DFT results

* monoclinic RhMg₂Ge₂ (C2/m, #12): r2SCAN G-modulus 31.9 GPa, elastic modulus 85.5 GPa, transverse contraction ratio 0.34, calculated density 5.55 g/cm³, B 88.6 GPa, universal anisotropy index A^U 0.95
* LaGaTeO6 (P-31c): r2SCAN G-modulus 59.7 GPa, elastic modulus 158 GPa, transverse contraction ratio 0.32, calculated density 5.96 g/cm³, B 143 GPa, universal anisotropy index A^U 0.97
* tetragonal AlCu₂Y₃ (P4/mmm, #123): r2SCAN G-modulus 37.4 GPa, elastic modulus 95.6 GPa, transverse contraction ratio 0.28, calculated density 5.37 g/cm³, B 71.3 GPa, universal anisotropy index A^U 0.23
* La2Au7Al3 (P2/m): r2SCAN G-modulus 40.1 GPa, elastic modulus 108 GPa, transverse contraction ratio 0.34, calculated density 11.9 g/cm³, B 113 GPa, universal anisotropy index A^U 0.10